crystal & space group & case & method & remark & result \\
\hline
CrB-type YGe & - & -1.6% biaxial strain parallel to (001) & DFT (r2SCAN) & - & lowest optical phonon at the zone centre (negative if imaginary) 114.3 cm⁻¹ \\
TiNbGe & P-62m, no. 189 & - & optB88-vdW & - & volume 17 Å³/atom \\
CrCuTe4 & P2/m, no. 10 & -1.5% biaxial strain parallel to (100) & HSEsol & - & density of states within about 0.2 eV of the Fermi level 0.219 states/eV per atom; spin polarisation near the Fermi level 11.45 %; largest spin moment on one atom 3.281 μB; energy relative to the unstrained cell 3.512 meV/atom; mean in-plane stress, positive in tension -1.481 GPa \\
PbSnSSe & R3m, no. 160 & +2.4% biaxial strain in (0001), no Poisson relaxation & DFT (r2SCAN) & doubtful: the cells may differ in a second way, such as a distortion that only some of them made, so their differences needn't come from the stated change & lowest optical phonon at the zone centre (negative if imaginary) -42.36 cm⁻¹ \\